Computed values

Q: What does rVV10 give for substitutional fluorine on the oxygen site (F(O)) (site 2 of 3) in ε-molybdenum trioxide (4.17% F) (remark: doubtful: the moment doesn't fit the electron count, so bands are partly filled on this k-mesh)?
A: The cell spin magnetic moment is 0.556 μ_B and the largest local magnetic moment (spin contribution) is 0.058 μ_B.

Task: estimate the DFT (PBE) result for a neutral F interstitial in InGaAlSb3 (P3m1) (24-atom cell) (remark: doubtful).
Answer: cell spin magnetic moment 0.443 μ_B and largest local magnetic moment (spin contribution) 0.098 μ_B

Q: What does DFT (LDA) give for Ge substituting for N in CuAu-ordered AlGaN2 (P-4m2) (1 in 16)?
A: The cell spin magnetic moment is 0.969 μ_B and the largest local magnetic moment (spin contribution) is 0.267 μ_B.

Q: What does hybrid DFT (HSE06) give for the neutral lead vacancy (V(Pb)) in rock salt lead telluride (32-atom cell)?
A: The cell spin magnetic moment is 2 μ_B and the largest local magnetic moment (spin contribution) is 0.084 μ_B.

Task: estimate the rev-vdW-DF2 result for substitutional sulfur on the nitrogen site (S(N)) (site 1 of 2) in beta-germanium nitride (P6₃/m) (1 in 16) (remark: doubtful).
Answer: cell spin magnetic moment 0.001 μ_B and largest local magnetic moment (spin contribution) 0.000 μ_B

Q: What does DFT (r2SCAN) give for substitutional antimony on the germanium site (Sb(Ge)) (site 1 of 2) in orthorhombic germanium diselenide (Fdd2) (16.7% Sb)?
A: The cell spin magnetic moment is 1 μ_B and the largest local magnetic moment (spin contribution) is 0.218 μ_B.

Task: estimate the DFT (PBE) result for the neutral aluminum vacancy (V(Al)) (6-fold site) in mullite-type Bi₂Al₄O₉ (30-atom cell) (remark: doubtful: the moment doesn't fit the electron count, so bands are partly filled on this k-mesh).
Answer: cell spin magnetic moment 2.629 μ_B and largest local magnetic moment (spin contribution) 0.440 μ_B

Q: What does DFT (LDA) give for the neutral magnesium vacancy (V(Mg)) in orthorhombic MgZn₃O₄ (Pmm2) (under -1% of biaxial strain in the (001) plane, 32-atom cell)?
A: The cell spin magnetic moment is 1.968 μ_B and the largest local magnetic moment (spin contribution) is 0.287 μ_B.

Task: estimate the DFT (PBE) result for substitutional iridium on the platinum site (Ir(Pt)) in tetragonal Ti₂Pt₂SiGe (P4̄m2) (1 in 8) (remark: doubtful: the moment doesn't fit the electron count, so bands are partly filled on this k-mesh).
Answer: cell spin magnetic moment 0.583 μ_B and largest local magnetic moment (spin contribution) 0.092 μ_B

Task: estimate the DFT (PBEsol) result for substitutional nitrogen on the oxygen site (N(O)) (site 1 of 4) in orthorhombic CdZnSnO₄ (Pmc2₁) (12.5% N) (remark: doubtful: the k-mesh, or the interpolation on it, may be too coarse).
Answer: cell spin magnetic moment 1.029 μ_B

Q: What does WC give for neutral interstitial hafnium (Hfᵢ) in trigonal HfAsI (P3m1) (under -1% of biaxial strain in the (0001) plane (on the ordered crystal's own axes), 27-atom cell) (remark: doubtful)?
A: The cell spin magnetic moment is 0.003 μ_B.

Q: What does AM05 give for the neutral germanium vacancy (V(Ge)) (site 5 of 5) in trigonal Sn₂Ge₅Si₅ (P3m1) (36-atom cell) (remark: doubtful: the moment doesn't fit the electron count, so bands are partly filled on this k-mesh)?
A: The cell spin magnetic moment is 0.667 μ_B and the largest local magnetic moment (spin contribution) is 0.054 μ_B.